Calculated properties

A C atom (bonded to 2 H, and to 2 Ni and Al of the surface) of intact adsorbed CH2 on NiAl(110) (clean surface) (surface coverage 1.08 nm⁻²) was studied in r²SCAN on r²SCAN+rVV10 geometries, where its Bader effective charge of carbon in the ground state equals -0.82 e, its final-state partial charge on C from Bader analysis, including the charge of the core hole equals -1.39 e and its Bader electrons gained by the adsorbate upon core-hole creation (overestimates the charge transfer) equals 0.85.